α-Al2O3 (R-3c), Ca on Al's site next to a vacancy of Al, charge -3, spin 1/2, about C1 symmetry, nucleus: Al with 6 O at 1.83 to 1.98 Å, 1.83 Å from the atom with the most spin | PBEsol on HSE06 geometries | aluminum-27 nuclear quadrupole coupling eQV_zz/h: -5.65 MHz | net unpaired spin inside the atomic Voronoi polyhedron: -0.004 electrons